First-principles data

## low-cristobalite SiO2 (101) facet terminated by single silanols at 4.9/nm², C atom (in C8H17CoN2; bonded to H, N and 2 C; one of 2 alike) of the adsorbed product of the step O-H* + Co(iPr-amd)2 → O-Co(iPr-amd)* + HiPr-amd (iPr-amd = N,N'-diisopropylacetamidinato), surface concentration Γ = 0.61 nm⁻²
r2SCAN+rVV10 results
remark: the product may have lower forms
d_C-H: 1.10 Å
d_C-N: 1.46 Å
smallest bonded C–C distance: 1.52 Å
longest C–C bond length: 1.53 Å
Δz above the uppermost heavy atom of the adsorbate-free surface: 2.3 Å